First-principles data

1. Hf2ZnGa (space group Amm2): r²SCAN electronic density of states N(E$_F$) with SO coupling 0.61 per eV per atom
2. KTa$_3$O$_6$(TeO$_3$)$_2$ (space group Pbcm, orthorhombic): r²SCAN EFG tensor eigenvalue V$_{zz}$ for K 0.98 ×10²¹ V/m², η$_Q$(K) 0.99, magnitude of the K quadrupole coupling constant 1.43 MHz, K NQR frequency ν$_{NQR}$ (highest line) 0.822 MHz, EFG tensor eigenvalue V$_{zz}$ for Te -45.6 ×10²¹ V/m², η$_Q$(Te) 0.10
3. Ra$_2$Cu$_2$CmNbO$_8$ (space group P4/mmm, tetragonal): r2SCAN+U net magnetic moment 0.00 μB per formula unit
4. KCrP$_2$Se$_2$S$_5$ (space group C2, monoclinic): r2SCAN+rVV10 largest magnetic moment from the spin density integrated over an atomic sphere 2.74 μ_B
5. AgAsS$_3$ (space group Pnma, orthorhombic): r2SCAN+rVV10 EFG tensor eigenvalue V$_{zz}$ for Ag -16.6 ×10²¹ V/m², η$_Q$(Ag) 0.74, EFG tensor eigenvalue V$_{zz}$ for As -20.9 ×10²¹ V/m², η$_Q$(As) 0.25, magnitude of the As quadrupole coupling constant 157 MHz, As NQR frequency ν$_{NQR}$ (highest line) 79.5 MHz
6. Gd$_2$B$_5$ (space group P2$_1$/c, monoclinic): r²SCAN mean Bader charge on gadolinium atoms 1.47 e, mean Bader charge on boron atoms -0.59 e
7. RhPt$_6$Ag (space group P4/mmm, tetragonal): r²SCAN partial DOS of Rh 4d states at E$_F$ per eV and Rh atom 1.19, partial DOS of Pt 5d states at E$_F$ per eV and Pt atom 0.98, partial DOS of Ag 4d states at E$_F$ per eV and Ag atom 0.10
8. Sr$_2$CuAs$_2$ (space group C2/m, monoclinic): r2SCAN+rVV10 R at λ = 450 nm 41 %, R at λ = 550 nm 41 %, R at λ = 633 nm 41 %, R at λ = 650 nm 41 %
9. ScMnAl$_5$ (space group P4/mmm, tetragonal): r²SCAN magnitude of the Mn quadrupole coupling constant 8.35 MHz, Mn NQR frequency ν$_{NQR}$ (highest line) 2.51 MHz
10. ZnIr$_2$Te$_4$ (space group Fd-3m, cubic): r2SCAN+rVV10 11 component of the elastic stiffness tensor in Voigt notation 131 GPa, 12 component of the elastic stiffness tensor in Voigt notation 63.3 GPa, 44 component of the elastic stiffness tensor in Voigt notation 44.1 GPa
11. RbTlMgBr$_6$ (space group P312, trigonal): r2SCAN+rVV10 shifted to the HSE06 gap calculated absorption onset energy minus bandgap 0.06 eV, photon energy hν at the 10 per micron onset of direct absorption 3.06 eV, α at 589 nm (direct transitions only) 0.00 per μm, ideal solar conversion efficiency of a 0.5 micron thick PV cell without phonon-assisted absorption 7.7 %
12. BaSr$_3$Ag (space group P2$_1$/m, monoclinic): r²SCAN mean Bader atomic volume of barium 49.5 Å3, mean Bader atomic volume of strontium 44.6 Å3, mean Bader atomic volume of silver 63.6 Å3
13. CaIrGe (space group P4/nmm, tetragonal): r²SCAN bulk resistivity times mean free path along the axis where the product is largest 21.1 ×10⁻¹⁶ Ω m²
14. Y6Al3O (space group Cmc21): r²SCAN EFG tensor eigenvalue V$_{zz}$ for O -1.01 ×10²¹ V/m², η$_Q$(O) 0.39, magnitude of the O quadrupole coupling constant 0.626 MHz, O NQR frequency ν$_{NQR}$ (highest line) 0.183 MHz
15. RbBa$_2$RuO$_5$ (space group Immm, orthorhombic): r²SCAN electron effective mass along a 1.6 m_e, electron effective mass along the c axis 30 m_e, electron effective mass along [010] 44 m_e
16. Y$_3$HfCo$_8$ (space group R3m, rhombohedral): r2SCAN+SOC MAE density 1.10 MJ/m³, E$_{MAE}$ 0.15 meV per magnetic atom, anisotropy field 5.2 T, hardness parameter κ 2.22, theoretical (BH)_max 56 kJ/m³, spin magnetization 0.53 T
17. Au$_3$In$_2$Ga (space group Cmcm, orthorhombic): r²SCAN color coordinate L* 90, colour parameter a* -1, b* value -1, CIELAB chroma 1
18. MgTaCo$_2$ (space group P4/mmm, tetragonal): r²SCAN bulk modulus B$_0$ 116 GPa
19. K2SnAs2Se6 (space group P-3): r²SCAN r2SCAN gap without SOC 0.98 eV
20. Na$_3$Sb$_3$O$_6$(AsO$_4$)$_2$ (space group P2$_1$/c, monoclinic): r²SCAN per-atom electron population of the occupied Sb(5s) states 0.7, occupied Sb 5s band centre relative to the VBM -8.28 eV, per-atom electron population of the occupied Sb(5p) states 1.1, occupied Sb 5p band centre relative to the VBM -4.81 eV, per-atom electron population of the occupied As(4s) states 0.5, occupied As 4s band centre relative to the VBM -8.61 eV
21. Rb4PbO3 (space group Pbca): r²SCAN ΔE$_{hull}$ 0.0 meV/atom, E$_{coh}$ per atom 3.10 eV per atom, calculated density 4.95 g/cm³, spin-orbit-corrected formation energy per atom -1.288 eV per atom
22. Sc2MgPd4Ga (space group P4/mmm): r²SCAN EFG tensor eigenvalue V$_{zz}$ for Mg 0.05 ×10²¹ V/m², η$_Q$(Mg) 0.00, magnitude of the Mg quadrupole coupling constant 0.243 MHz, Mg NQR frequency ν$_{NQR}$ (highest line) 0.073 MHz, EFG tensor eigenvalue V$_{zz}$ for Pd 2.31 ×10²¹ V/m², η$_Q$(Pd) 0.70
23. RaBiO3 (space group C2/m): r²SCAN closest Bi–O contact distance 2.13 Å, closest Ra–O contact distance 2.89 Å
24. La$_2$PdAu (space group Pmc2$_1$, orthorhombic): r²SCAN R at λ = 450 nm 43 %, R at λ = 550 nm 51 %, R at λ = 633 nm 51 %, R at λ = 650 nm 52 %
25. MgZr$_3$Cu$_4$ (space group I4/mmm, tetragonal): r²SCAN Cu magnetic moment 0.05 μ_B
26. KMnBr$_2$F (space group P4/mmm, tetragonal): r2SCAN+U+rVV10 largest magnetic moment from the spin density integrated over an atomic sphere 4.08 μ_B
27. inverse perovskite LiSrH3 (space group Pm-3m): HSE06 calculated band-gap energy 2.77 eV
28. BaYCuCoO$_5$ (space group P4mm, tetragonal): r2SCAN+U 11 component of the elastic stiffness tensor in Voigt notation 264 GPa, 12 component of the elastic stiffness tensor in Voigt notation 166 GPa, 13 component of the elastic stiffness tensor in Voigt notation 69.6 GPa, 33 component of the elastic stiffness tensor in Voigt notation 128 GPa, 44 component of the elastic stiffness tensor in Voigt notation 51.1 GPa, 66 component of the elastic stiffness tensor in Voigt notation 127 GPa
29. Ca$_2$Rh$_4$ZnSn$_3$ (space group P-4m2, tetragonal), 119Sn Mössbauer spectrum: r²SCAN average isomer shift relative to CaSnO$_3$ or SnO$_2$ 1.69 mm/s
30. Mg$_2$Pd$_8$Si (space group Immm, orthorhombic): r²SCAN partial DOS of Pd 4d states at E$_F$ per eV and Pd atom 0.21, partial DOS of Si 3p states at E$_F$ per eV and Si atom 0.38
31. Ca$_2$Al$_2$O$_5$ (space group Fmmm, orthorhombic): r²SCAN mean Bader charge on calcium atoms 1.58 e, mean Bader charge on aluminum atoms 2.57 e, mean Bader charge on oxygen atoms -1.66 e
32. TlAgNpS$_3$ (space group Cmcm, orthorhombic): HSE06 calculated minimum direct energy gap 1.97 eV